DFT results

When NaZn3Al (P6/mmm) is calculated with PET-MAD-S 1.6 (machine-learned potential), the volume is 17 Å³ per atom.